DFT results

compound & space group & system & method & lowest q = 0 optical phonon frequency ν$_{opt}$ (minus sign if imaginary) [cm⁻¹] & mean κ$_{lat}$ (T = 300 K) [W m⁻¹ K⁻¹] & average lattice thermal conductivity of the isotopically pure crystal at 300 K [W m⁻¹ K⁻¹] \\
\hline
orthorhombic ordered Sn$_{0.5}$Si$_{0.5}$O$_2$ & Cmmm, orthorhombic & at 15 GPa & r²SCAN & 107.1 & 44.48 & 46.57 \\